First-principles data

Calculations on the Ga_Zr-v_O complex in monoclinic ZrO2 [No. 14] (lowest-energy configuration for each charge state) with DD-r2SCAN (remark: not checked against measurements) yield a lowest eigenvalue of the elastic dipole tensor in charge state +1, with the Fermi level at the VBM (positive for lattice expansion) of -12.4 eV, a middle principal elastic dipole moment at charge +1, Fermi level at VBM (sign convention: positive expands the crystal) of -6.7 eV and a maximum principal elastic dipole, charge +1, EF − E_VBM = 0 (positive for expansion) of 0.5 eV.
With DD-r2SCAN, we obtain for Mg on C's site next to N on C's site in C [Fd-3m] (in its lowest form at each charge) a lowest eigenvalue of the elastic dipole tensor in charge state +1, with the Fermi level at the VBM (positive for lattice expansion) of 25.8 eV, a middle principal elastic dipole moment at charge +1, Fermi level at VBM (sign convention: positive expands the crystal) of 25.8 eV and a maximum principal elastic dipole, charge +1, EF − E_VBM = 0 (positive for expansion) of 35.1 eV.
With DD-r2SCAN, we obtain for the C_i-N_i complex in 4H-SiC (lowest-energy configuration for each charge state) (remark: not checked against measurements) a lowest eigenvalue of the elastic dipole tensor in charge state +1, with the Fermi level at the VBM (positive for lattice expansion) of 5.3 eV, a middle principal elastic dipole moment at charge +1, Fermi level at VBM (sign convention: positive expands the crystal) of 13.7 eV and a maximum principal elastic dipole, charge +1, EF − E_VBM = 0 (positive for expansion) of 62.9 eV.
With DD-r2SCAN, we obtain for the C_Al-Mg_Al complex in sapphire (Al2O3) (lowest-energy configuration for each charge state) (remark: not checked against measurements) a lowest principal value of the force dipole tensor at defect charge q = 0 (positive when it dilates the crystal) of 4.3 eV, a median of the three elastic dipole tensor eigenvalues for the defect with charge 0 (positive when the crystal tends to expand) of 6.2 eV and a largest eigenvalue of the defect force-dipole tensor at charge 0 (positive when the defect expands the lattice) of 15.0 eV.